DFT results

Formula, Functional, Bader net charge Q_ads [e], Work function change upon adsorption at one adsorbate per 1.49 nm² [eV], Wavenumber of the stiffest harmonic adsorbate mode [cm⁻¹]
SiIN(C(CH3)(NCH(CH3)2))(CH(CH3)2)/CoSi2(111) (Si-terminated), rev-vdW-DF2, -0.23, -1.17, 3099